r2SCAN molecular dynamics gives the recoil ejection of GeCl from the surface of Si<sub>0.5</sub>Ge<sub>0.5</sub>(100)-(2×1) with one H on each dimer atom, then H replaced by Cl at 4.9 per nm² (kick along the outward normal to the group GeCl as a whole, which has 2 Ge-Ge and 1 Ge-Si bonds to the surface and whose Ge lies 2.06 Å below the highest atom, 1.22 nm² cell at 0 K, one trajectory after a recoil of 7.038 eV) a magnetic moment within the GeCl's atomic spheres (at 16.19 fs) of 0.00 μB, a magnetic moment within the GeCl's atomic spheres (at 31.59 fs) of 0.00 μB, a magnetic moment within the GeCl's atomic spheres (at 51.39 fs) of 0.22 μB, a magnetic moment within the GeCl's atomic spheres (at 75.59 fs) of 0.10 μB, a magnetic moment within the GeCl's atomic spheres (at 101.99 fs) of 0.00 μB and a magnetic moment within the GeCl's atomic spheres (at 134.99 fs) of 0.00 μB.